tetragonal zinc orthogermanate (Zn2GeO4) (I-42d, tetragonal) | r2SCAN+U | calculated minimum vertical gap between the valence and conduction bands: 2.57 eV [measured: Zn2GeO4 (R-3): band gap = 4.68 eV]
trigonal Fe4SiTh (P3m1, trigonal) | r²SCAN | G-modulus: 52 GPa | E: 136 GPa